The reaction C6H6N* + H* → aniline at a full inhibitor layer of aniline (bound by aniline + OH* → C6H6N* + H2O; 3.3 per nm²) on hydroxylated hexagonal La2O3(0001), with 10.0 OH per nm² (1.20 nm² cell) was studied in r²SCAN+rVV10 (remark: the slab has a lower form; the surface has many forms, and lower ones may exist), where its zero-point energy change from the reactant state to the transition state equals -0.10 eV.